Computed values

With DD-PBE0 on HSE06 geometries, we obtain for the germanium vacancy in alpha-quartz GeO2 (charge -1, spin 1/2, about C1 symmetry, nucleus: Ge with 4 O at 1.73 to 1.74 Å, 4.42 Å from the atom with the most spin) (remark: this charge is never the stable one; the sign means little, as η is near 1) a ⁷³Ge NQCC (eQV_zz/h) of 8.27 MHz.

Calculations on the band of the Si-H stretch of SiH bonded to three Si (mixed with the Ge-H stretch of GeH3 bonded to Si; 2 modes per cell) at the reacting site before the step GeH3* → GeH* + H2(g) (at two bonded surface atoms (Si-GeH3 and Si-H)) on otherwise H-saturated Si(110) surface (1.3 nm² cell) with PBEsol yield an intensity-weighted ⟨ν̃_harm⟩ of 2087 1/cm.

Calculations on the 3-layer microtwin on (111) in BP in F-43m (both faces together, repeated every 55 Å) with HSE06 on r2SCAN geometries (remark: not checked against measurements) yield a calculated band gap of the unfaulted crystal of 1.959 eV.

Calculations on a Zn atom (bonded to 3 O; 2.67 Å from the defect) at interstitial H (charge -1; as a hydroxyl; nearest metals Ga at 2.6 Å, Zn at 2.6 Å, Ga at 2.7 Å, Zn at 2.7 Å and In at 3.0 Å) in a-InGaZnO4 (cooling rate 270 K/ps) with r2SCAN (remark: such values missed their lab check; a learned potential made the glass; it may ionize in a larger cell; metals trap two of the electrons, and in HSE06 such forms are almost never as stable as charge +1; includes a lasting rearrangement of the glass) yield a ⁶⁷Zn quadrupole coupling C_Q (eQV_zz/h) of 35.2 MHz and an electric-field-gradient (EFG) asymmetry η of 0.78.

Calculations on an F atom (in F2S, which has no bond to the surface; bonded to S; one of 2 alike) of reacted SF6 (split into F2S (with no bond to the surface) and 4 × F (on Ti)) on clean TiN(100) (coverage 0.86 per nm²) with r2SCAN+rVV10 (remark: other products may be lower) yield a fluorine–sulfur bond length of 1.61 Å and a z − z(top heavy atom of the adsorbate-free surface) of 5.2 Å.

With CCSD(T)//ωB97X-D3(BJ), we obtain for electron-impact ion-pair formation from gas-phase CH3CF3 giving CH3CF2⁺ and F⁻ (parent molecule: 1,1,1-trifluoroethane) (remark: not checked against measurements) a thermochemical threshold E_th(0 K) of 9.86 eV.

With ωB97M-V/SMD//B3LYP-D4, we obtain for the first transition state in the aqueous cleavage of the W-O bond of WO2(OH)-OWO2OH (a cluster model of WO3) by HF2⁻ with NH4⁺ (3 further explicit waters, etchant at 1 mol/L, its parts already together, a path on which the metal first binds the new group; at this point: W-F forms) a Wiberg bond index of the W–O bond to the leaving group of 0.73, a central W atomic charge (IAO) of 2.12 e, a leaving O atom charge (IAO) of -0.83 e and a Wiberg bond index of the forming W–F bond of 0.03.

Calculations on gaseous ScCl2(SH) (name: dichloro(sulfanyl)scandium) with ωB97M-V//ωB97X-D3(BJ) (remark: not checked against measurements) yield an IP_vert of 10.26 eV, an adiabatic IP of 9.62 eV, an E(neutral) − E(anion) with both at the neutral equilibrium geometry of 1.48 eV, an EA_ad of 1.78 eV and a vertical electron detachment energy of the anion of 2.01 eV.

With r2SCAN + T-matrix and Boltzmann transport, we obtain for an aluminum interstitial in InP (charge +3, no free-carrier scattering, 1e20 defects/cm³) (remark: this method missed its lab check on dopants that give free carriers; the defect's scattering is probably a little low) a decrease in the lattice contribution to the thermal conductivity at 300 K of 64 % and an increase in inverse thermal conductivity at 300 K of 28 m K/kW.

Calculations on the reaction O-H* + WF6 → O-WF5* + HF on amorphous HfO2 with 6.7 OH per nm² (1.19 nm² cell, gas at 10 Pa) with transition-state theory on ωB97M-V//r2SCAN+rVV10 (remark: r2SCAN+rVV10 missed its lab check on sticking probabilities; a higher saddle may lie on the way; a lower path may exist; one patch of a glass that a learned potential made) yield a log10(k_rev/s⁻¹) at 250 °C of 7.5 and a decadic logarithm of the reaction probability per incident molecule at 250 °C of 0.0.

Calculations on zinc blende Al0.75Sc0.25N with Ti on 12.5% of the cation sites and compensating vacancies on 4.17% of the cation sites (stress-free, one quasi-random Al28Sc12Ti6N48 cell) with HSE06 on r2SCAN+rVV10 geometries (remark: not checked against measurements) yield a valence band edge relative to the wurtzite VBM, with levels aligned at the anions of 0.15 eV and a CBM offset from the wurtzite phase with alignment at the anions of -0.42 eV.

With r2SCAN+rVV10, we obtain for a cluster of 4 Rh atoms on Ru(0001) precovered with 0.25 ML of O at hcp sites in a (2×2) pattern (lowest flat-lying form) (remark: the slab's magnetism may be an artefact) a shortest Rh-Rh internuclear distance in the cluster of 2.55 Å, a closest contact with a surface Ru atom of 2.50 Å, a Bader charge transfer from the cluster to the support (positive when the cluster loses electrons) of -0.09 e, a sum of the Hirshfeld spin moments of the cluster atoms of 2.0 Bohr magnetons and an adhesion energy of the cluster to the support, without cluster relaxation energy (positive = attractive) of 11.45 eV.

With HSE06 ΔSCF on r2SCAN+rVV10 geometries, we obtain for a C atom (bonded to 2 O and C) of intact adsorbed CF3COOH on hydroxylated (0001) surface of α-Al2O3 with a bridging OH density of 15.3 nm⁻² (coverage 0.73 per nm²) (remark: not checked against measurements; partly dissociated, with a bond stretched by over 18%; less sure, as electrons probably drifted into a level that the hole pulls down) a C 1s core-level shift with respect to C bound to 2 O and another C in gaseous CF3COOH of -2.80 eV.

With PBEsol on r2SCAN+rVV10 geometries, we obtain for Ruddlesden-Popper Sr2TiO4 with 1 Pb for Sr in 4 formula units (stress-free, space group Cm, the ideal Ruddlesden-Popper cell's axes a ≤ b) (remark: not checked against measurements) a mean Sr Born charge Z* parallel to a of 2.39 e, an average Z*_bb(Sr) of 2.40 e, a mean cc component of the Born effective charge tensor of Sr of 2.74 e, a mean Pb Born charge Z* parallel to a of 3.33 e, an average Z*_bb(Pb) of 3.18 e and a mean cc component of the Born effective charge tensor of Pb of 3.51 e.

Calculations on the reactant-side complex (gas-phase protolysis, In(CH3)3 + HCOOH → In(HCOO)(CH3)2 + CH4) (singlet) with ωB97X-D3(BJ) yield a r_H–C (bond formed during the reaction) of 2.04 Å and a Mayer bond order for the hydrogen–carbon bond established in the course of the reaction of 0.10.

Calculations on the reaction [C2H2N3]* + Ru(EtCp)2 → EtCp* + [C2H2N3]Ru(EtCp) (Ru(EtCp)2 = bis(ethylcyclopentadienyl)ruthenium) at a full inhibitor layer of 1,2,4-triazole (bound by triazole + NH2* → C2H2N3* + NH3; 3.4 per nm²) on amorphous Si3N4 with 4.3×10¹⁴ cm⁻² NH2 and 4.3×10¹⁴ cm⁻² NH (1.16 nm² cell) with rev-vdW-DF2//r2SCAN+rVV10 (remark: not checked against measurements; from a constrained structure, not a true saddle; its edge-sharing tetrahedra may be unusually reactive; one patch of a glass that a learned potential made; the slab has a lower form) yield an apparent activation energy relative to the separated reactants of 4.07 eV and a barrier height measured from the adsorbed state of 4.87 eV.

Calculations on a substitutional manganese impurity at the silicon site in 4H-SiC in P6_3mc (4H polytype, charge +1, spin 1, on the hexagonal site of Si, about C3v symmetry, nucleus: C with 3 Si at 1.90 Å and 1 Mn at 1.92 Å, 1.92 Å from the atom with the most spin, mean of 4 alike) with DD-PBE0 on HSE06 geometries (remark: may be spin-contaminated) yield an isotropic ¹³C hyperfine coupling constant of -21.3 MHz, an anisotropic ¹³C HFC A_aniso (A∥ = A_iso + 2A_aniso) of -3.77 MHz and a net spin within the atom's Voronoi cell of -0.108 electrons.

Calculations on a platinum interstitial in ZrO2 in Pca2_1 (in the growth that favours it most, with chemical potentials relative to the elements of 0 eV for Pt) with r2SCAN with HSE06 band edges (remark: a lower state may be missing; not checked against measurements) yield an E_form at the VBM (q = -4) of 23.65 eV and a defect formation energy at mid-gap of 5.86 eV.

With LDA, we obtain for Ce-doped tetragonal Hf0.5Zr0.5O2 (P42/nmc) with 12.5% of the cation sites substituted (clamped to the polar phase's (111) plane at -2% biaxial strain, in its own lowest orientation, one quasi-random Hf14Zr14Ce4O64 cell) (remark: not checked against measurements) a calculated bandgap (counting any defect levels) of 2.4 eV.

With HSE06, we obtain for wurtzite GaN with 25% Er on the cation sublattice (stress-free, one quasi-random Ga36Er12N48 cell) (remark: not checked against measurements) an electromechanical coupling coefficient k_t² of 7.6 %.

Calculations on gaseous TiCp2Me (name: bis(cyclopentadienyl)(methyl)titanium) with ωB97M-V without VV10//ωB97X-D3(BJ) (remark: not checked against measurements) yield a static electronic polarizability (α_xx + α_yy + α_zz)/3 of 21.9 Å³.

With HSE06 (relaxed in HSE06), we obtain for fluorine interstitial (F_i) in amorphous Ga2O3 (at a site where it rests at charge -1 as a fluoride ion, with F bonded to Ga at 2.05 Å, Ga at 2.05 Å, Fermi level at the conduction band minimum, against ½F2) (remark: a learned potential made the glass; not checked against measurements; one site in one model) an E^f (q = -1) of -3.34 eV.

With PBE0-D3(BJ), we obtain for gaseous ZnCl(OAc) a molecular dipole moment of 3.55 D, an ε_HOMO of -8.49 eV, a calculated H-L gap of 7.39 eV, a ZPE of 137.8 kJ/mol, an absolute entropy at 298 K (standard state) of 369 J/(mol K) and a harmonic vibrational frequency of the most intense IR band of 1578 1/cm.

Calculations on an unsupported 5-cation-layer Hf0.5Zr0.5O2 (101) slab cleaved from the tetragonal P42/nmc phase (indexed on a 3.6 × 3.6 × 5.2 Å cell, Hf and Zr in alternate planes, with 4 × (O replaced by NH) on each face per 45 Å² cell) with r2SCAN+rVV10 (remark: not checked against measurements; sensitive to the arrangement of H) yield a Δd_1,2/d_bulk (cation layers counted from the higher-vacuum-level face) of -1.2 %, a Δd_2,3/d_bulk (cation layers counted from the higher-vacuum-level face) of -0.1 %, a Δd_3,4/d_bulk (cation layers counted from the higher-vacuum-level face) of 1.2 % and a Δd_4,5/d_bulk (cation layers counted from the higher-vacuum-level face) of -2.2 %.

Calculations on the gas-phase ligand exchange NbCl5 + SiH(CH3)3 → NbHCl4 + SiCl(CH3)3 with CCSD(T)//ωB97X-D3(BJ) (remark: not checked against measurements) yield an enthalpy change of the reaction at 298 K of -11.6 kJ/mol.

With HSE06 + Boltzmann transport with a constant mean free path, we obtain for La2RhIn8 in P4/mmm (r2SCAN structure) (remark: the same calculation in r2SCAN missed its lab check; so anisotropic that a polycrystal's value can lie far from the mean) an ordinary R_H at 295 K (H ∥ a, low-field limit, negative if electron-like) of -3.99 ×10⁻¹⁰ m³/C, a R_H (ordinary, B → 0, B ∥ c, T = 295 K, negative if electron-like) of -4.13 ×10⁻¹⁰ m³/C and a direction-averaged ordinary low-field Hall coefficient R_H at 295 K (negative for electrons) of -4.04 ×10⁻¹⁰ m³/C.

Calculations on the gas-phase dissociative electron attachment e⁻ + MgEtCl → MgEt⁻ + Cl with PBE0-D3(BJ)//ωB97X-D3(BJ) (remark: not checked against measurements) yield a thermochemical threshold E_th(0 K) of 3.93 eV.

Calculations on an In atom (bonded to 5 O; 2.51 Å from the defect) at interstitial H (charge +1; as a hydroxyl; nearest metals In at 2.4 Å, In at 2.5 Å, In at 2.6 Å, In at 2.8 Å and In at 3.3 Å) in amorphous oxide of In and Zn in the atomic ratio 5:1 with r2SCAN (remark: not checked against measurements; a learned potential made the glass; without the cell's charged background, about 0.2 eV higher per unit of positive charge; with the core hole its sign may differ) yield an initial-state In 1s core-level shift (CLS) from the mean In binding energy in the defect-free film of 0.06 eV and an initial-state In 1s core-level shift (CLS) from the same atom's binding energy in the pristine structure of 0.04 eV.

Calculations on an O atom (of a hydroxyl; neighbours In at 2.19 Å (which has 5 O), In at 2.25 Å (5 O), In at 2.54 Å (6 O); H at 0.978 Å; 0.98 Å from the defect) at interstitial H (charge +1; as a hydroxyl; nearest metals In at 2.6 Å, In at 2.6 Å, In at 2.6 Å, In at 3.1 Å and In at 3.5 Å) in am-In2O3 (1 eV broadening, energy scale calibrated to ZnO's measured peak) with r2SCAN with half a core hole (remark: such values missed their lab check; a learned potential made the glass) yield an O K-edge absorption onset at a cross section of 0.25 Mb of 533.11 eV, a center of mass of the O K-edge XAS spectrum between 528 and 548 eV of 539.72 eV, a location of the 1st of 3 maxima in the O K-edge absorption cross-section of 536.7 eV, an E_peak (O K-edge XAS, 2nd of 3 peaks) of 538.8 eV and a position of the 3rd of 3 oxygen K-edge X-ray absorption peaks of 540.1 eV.

With scalar-relativistic r2SCAN, we obtain for an isolated pair of neutral Ca and Ru atoms (lowest electronic state found, classical scattering by the repulsive part of the potential, Ca striking Ru at rest, by laboratory energy) (remark: not checked against measurements) a nuclear stopping cross section per target atom at a projectile energy of 140 eV of 212 eV Å², a nuclear stopping cross section per target atom at a projectile energy of 419 eV of 406 eV Å², a nuclear stopping cross section per target atom at a projectile energy of 1397 eV of 749 eV Å² and a nuclear stopping cross section per target atom at a projectile energy of 4190 eV of 1120 eV Å².

With ωB97M-V//ωB97X-D3(BJ), we obtain for the gas-phase dissociation PdS → Pd + S (remark: not checked against measurements; unsure, as CCSD(T) disagrees) a ΔE_diss(0 K) of 2.31 eV.

Calculations on the gas-phase dissociative ionization e⁻ + Pd(acac)2 → Pd(acac) + acac⁺ (rearranged) + 2 e⁻ (acac: acetylacetonato) with B2GP-PLYP-D3(BJ)//ωB97X-D3(BJ) (remark: not checked against measurements) yield a thermochemical threshold E_th(0 K) of 11.92 eV.